First-principles data

1. Ta6Co6Be (space group R-3m): DFT-r2SCAN density 13.97 g/cm³, cohesive energy 6.31 eV/atom, electronic DOS g(E_F) 0.741 per eV per atom
2. monoclinic TiAuZnSb (space group Cm): r2SCAN+rVV10 density 9.45 g/cm³, cohesive energy 3.60 eV/atom, electronic DOS g(E_F) 0.505 per eV per atom
3. RbMnP (space group I4/mmm): r2SCAN+rVV10 density 2.96 g/cm³, cohesive energy 3.25 eV/atom, electronic DOS g(E_F) 0.354 per eV per atom
4. Ti6FeC7 (space group R-3): DFT-r2SCAN density 5.13 g/cm³, E_hull (compound itself excluded from the hull) 136 meV/atom, cohesive energy 6.85 eV/atom, electronic DOS g(E_F) 0.22 per eV per atom
5. Na2FeMoO4 (space group P2/m): r2SCAN+U density 4.87 g/cm³, E_hull (compound itself excluded from the hull) 0 meV/atom
6. cubic nickel diphosphide: DFT-r2SCAN density 4.98 g/cm³, E_hull (compound itself excluded from the hull) 10 meV/atom, cohesive energy 4.23 eV/atom, electronic DOS g(E_F) 0.06 per eV per atom [expt.: density = 4.7 g/cm³ (pyrite)]
7. triclinic MnZr3N5 (space group P1): DFT-r2SCAN density 5.77 g/cm³, E_hull (compound itself excluded from the hull) 84 meV/atom, cohesive energy 6.37 eV/atom
8. orthorhombic YCo4Si (space group Cmmm): DFT-r2SCAN density 7.00 g/cm³, E_hull (compound itself excluded from the hull) 81 meV/atom, cohesive energy 4.88 eV/atom, electronic DOS g(E_F) 0.63 per eV per atom
9. monoclinic AgCu3MnTeO6 (space group C2): r2SCAN+U density 5.87 g/cm³
10. trigonal Bi2Cu2Se5 (space group P-3m1): r2SCAN+rVV10 density 6.82 g/cm³, E_hull (compound itself excluded from the hull) 62 meV/atom, cohesive energy 3.25 eV/atom, electronic DOS g(E_F) 0.50 per eV per atom
11. tetragonal RhNbO4 (space group P-421m): DFT-r2SCAN density 6.43 g/cm³, cohesive energy 5.93 eV/atom
12. monoclinic Nb3N5 (space group C2/m), spin-restricted: DFT-r2SCAN density 5.58 g/cm³, cohesive energy 6.41 eV/atom
13. Ta3Bi5 (space group P4/mmm): r2SCAN+rVV10 density 11.69 g/cm³, E_hull (compound itself excluded from the hull) 84 meV/atom, cohesive energy 4.64 eV/atom, electronic DOS g(E_F) 0.56 per eV per atom
14. ZnTa2N4 (space group P63mc): DFT-r2SCAN density 9.81 g/cm³, E_hull (compound itself excluded from the hull) 70 meV/atom, cohesive energy 6.17 eV/atom
15. orthorhombic CmPS3 (space group Pna21): r2SCAN+rVV10 density 5.82 g/cm³, E_hull (compound itself excluded from the hull) 112 meV/atom, cohesive energy 4.59 eV/atom
16. Ag2TaSbO6 (space group C2/c): SCAN density 7.19 g/cm³
17. TiGeF6 (space group P213): DFT-r2SCAN density 2.95 g/cm³, E_hull (compound itself excluded from the hull) -9 meV/atom, cohesive energy 4.80 eV/atom
18. cubic Hf3FeCo2N (space group Fd-3m): DFT-r2SCAN density 12.20 g/cm³, E_hull (compound itself excluded from the hull) 26 meV/atom, cohesive energy 6.20 eV/atom, electronic DOS g(E_F) 0.46 per eV per atom
19. triclinic Bi2CoO5 (space group P-1): r2SCAN+U+rVV10 density 8.93 g/cm³, E_hull (compound itself excluded from the hull) 44 meV/atom
20. orthorhombic Zr2Cr4Si5 (space group Ibam): DFT-r2SCAN density 5.70 g/cm³, E_hull (compound itself excluded from the hull) 18 meV/atom, cohesive energy 4.91 eV/atom, electronic DOS g(E_F) 0.47 per eV per atom
21. Ru4C (space group Cmmm): DFT-r2SCAN density 11.36 g/cm³, E_hull (compound itself excluded from the hull) 241 meV/atom, cohesive energy 6.32 eV/atom, electronic DOS g(E_F) 0.85 per eV per atom
22. Ga7Ge2 (space group P-1): DFT-r2SCAN density 5.80 g/cm³, E_hull (compound itself excluded from the hull) 24 meV/atom, cohesive energy 3.05 eV/atom, electronic DOS g(E_F) 0.14 per eV per atom
23. monoclinic Ga2ZrO5 (space group P21/c): DFT-r2SCAN density 6.17 g/cm³, E_hull (compound itself excluded from the hull) 60 meV/atom, cohesive energy 5.84 eV/atom
24. triclinic Ni2MoO6 (space group P1): r2SCAN+U density 4.52 g/cm³, E_hull (compound itself excluded from the hull) 45 meV/atom
25. monoclinic Zn3O2(CO3) (space group Cm), spin-restricted: r2SCAN+rVV10 density 5.11 g/cm³, cohesive energy 4.58 eV/atom
26. cubic V2Mn6Ru16CuAl6Si (space group Fm-3m): DFT-r2SCAN density 9.15 g/cm³, E_hull (compound itself excluded from the hull) 27 meV/atom, cohesive energy 5.46 eV/atom, electronic DOS g(E_F) 0.37 per eV per atom
27. orthorhombic RbFe2S3 (space group Cmcm): r2SCAN+rVV10 density 3.52 g/cm³, E_hull (compound itself excluded from the hull) -43 meV/atom, cohesive energy 4.24 eV/atom
28. BaZrO2 (space group P3m1): DFT-r2SCAN density 6.29 g/cm³, E_hull (compound itself excluded from the hull) 418 meV/atom, cohesive energy 5.93 eV/atom, electronic DOS g(E_F) 0.17 per eV per atom
29. tetragonal Pb3O2 (space group P4/nmm): r2SCAN+rVV10 density 9.28 g/cm³, E_hull (compound itself excluded from the hull) 83 meV/atom, cohesive energy 3.94 eV/atom, electronic DOS g(E_F) 0.22 per eV per atom
30. orthorhombic YRhWO6 (space group P212121): DFT-r2SCAN density 7.45 g/cm³, E_hull (compound itself excluded from the hull) 69 meV/atom, cohesive energy 6.20 eV/atom
31. rhombohedral MgAl2TiO6 (space group R3): DFT-r2SCAN density 3.97 g/cm³, E_hull (compound itself excluded from the hull) 43 meV/atom, cohesive energy 6.30 eV/atom
32. hexagonal MnSb2Se5 (space group P63/mmc): r2SCAN+rVV10 density 5.62 g/cm³, E_hull (compound itself excluded from the hull) 98 meV/atom, cohesive energy 3.16 eV/atom, electronic DOS g(E_F) 0.02 per eV per atom